First-principles data

HSE06 hybrid DFT predicts that Co<sub>Si</sub> in 4H-SiC (4H, Si(h) site, charge state -2, 3 unpaired electrons) (remark: from a small supercell, whose images affect the defect strongly) has a Co–C distance to the 3 nearest C neighbors of 2.00 Å, a radial force constant k<sub>r</sub> between Co and each of its 3 nearest C neighbours of 7.9 eV/Å², a separation between cobalt and its 4th closest neighboring carbon atom of 2.02 Å and a Co–C stretching force constant for the 4th nearest C atom of 7.5 eV/Å².